Simulation summary

* PtZnSn2 [No. 164]: DFT-LDA lattice constant a 4.273 angstrom, unit cell dimension c 5.111 angstrom, ρ 10.23 g/cc, avg. NN distance r_NN 2.642 angstrom
* PtNi3 [No. 221], same cell size and shape as MnNi3: MACE-MPA-0 (machine-learned potential) bulk modulus B_0 316 GPa
* YSc2N3 [No. 164]: PET-OMAD-S+D3(BJ) (machine-learned potential) E_form -2.1 eV/atom
* NaYSe2 [No. 166], same cell size and shape as NaYS2: GGA-PBE avg. NN distance r_NN 2.827 angstrom, avg. NN distance at the Se site (6 neighbors) 2.842 angstrom
* ordered HfSe0.75S1.25, isolated sheet, isotropic in-plane strain of -2.4%: GGA-PBEsol avg. NN distance r_NN 2.542 angstrom, out-of-plane distance between the outermost atoms 3.320 angstrom, minimum distance from Se to its nearest neighbors 2.635 angstrom, distance from selenium to the furthest atom in its first coordination sphere 2.648 angstrom
* ordered InSe0.5S0.5 [No. 187], at 0.5 GPa: PBE0@PBE computed direct gap E_g,dir 1.745 eV
* Sc4InGaN6 [No. 6]: PW91 (remark: doubtful: it includes the strain energy of another functional's geometry) E_form -1.2 eV/atom
* IrPt3Si4 [No. 6], -3% strain applied along the [001] axis: GGA-PBEsol lattice constant a 5.491 angstrom, unit-cell edge length b 3.651 angstrom, unit cell dimension c 5.771 angstrom, ρ 12.77 g/cc, avg. NN distance r_NN 2.402 angstrom, minimum distance from Ir to its nearest neighbors 2.388 angstrom